Simulation summary

* 4H-silicon carbide, V_C–O_C pair, ground-state structure at each charge state q: DD-r2SCAN (remark: not checked against measurements) lowest eigenvalue of the elastic dipole tensor in charge state +1, with the Fermi level at the VBM (positive for lattice expansion) -23.6 eV, middle of the three eigenvalues of the elastic dipole P, charge state q = +1, Fermi level pinned at the VBM, P > 0 for expansion -1.9 eV, most positive principal value of the elastic dipole tensor for charge state +1, Fermi level pinned at the VBM (positive for an expansive defect) 15.0 eV